First-principles data

At the transition-state theory on r2SCAN+rVV10 level, the reaction SiMe2Cl2 → SiC2H6Cl* + Cl* (SiMe2Cl2 = dichlorodimethylsilane) on amorphous Si3N4 with 4.3 NH2 and 4.3 NH per nm² (1.16 nm² cell, gas at 10 Pa) (remark: this method missed its lab check on sticking probabilities; its edge-sharing tetrahedra may be unusually reactive; one patch of a glass that a learned potential made; the slab has a lower form; with estimated vibrations) shows a log10 of the forward prefactor in s⁻¹ at 250 °C, with the adsorbed state as the initial state of 12.4 and a log10 of the forward rate constant from the adsorbed state (s⁻¹) at 250 °C of 4.6.
At the transition-state theory on r2SCAN+rVV10 level, the reaction OctSH → C8H17S* + H* (by C-H scission; OctSH = 1-octanethiol) on clean (110) surface of tungsten (cell footprint 1.48 nm², gas pressure set to 10 Pa) (remark: this method missed its lab check on sticking probabilities; crowded by its periodic images; with estimated vibrations) shows a log10 of the forward prefactor in s⁻¹ at 250 °C, with the adsorbed state as the initial state of 12.7 and a log10 of the forward rate constant from the adsorbed state (s⁻¹) at 250 °C of 5.3.
According to transition-state theory on r2SCAN+rVV10, the reaction ethanedithiol → C2H5S2* + H* (by C-H scission; ethanedithiol = 1,2-ethanedithiol) on clean (0001) surface of ruthenium (cell footprint 1.01 nm², gas pressure set to 10 Pa) (remark: this method missed its lab check on sticking probabilities; with estimated vibrations) has a log10 of the forward prefactor in s⁻¹ at 250 °C, with the adsorbed state as the initial state of 12.9 and a log10 of the forward rate constant from the adsorbed state (s⁻¹) at 250 °C of 8.7.
According to transition-state theory on r2SCAN+rVV10, the reaction O-H* + Mo(C6H6)2 → O-Mo(C6H6)(C6H6·H)* at a full inhibitor layer of acetic acid (bound by AcOH + OH* → C2H3O2* + H2O; 3.4 per nm²) on amorphous SiO₂ surface with an OH density of 4.1 nm⁻² (cell footprint 1.45 nm², gas pressure set to 10 Pa) (remark: not checked against measurements; one patch of a glass that a learned potential made; the slab has a lower form; with estimated vibrations) has a log10 of the forward prefactor in s⁻¹ at 250 °C, with the adsorbed state as the initial state of 12.0 and a log10 of the forward rate constant from the adsorbed state (s⁻¹) at 250 °C of -11.6.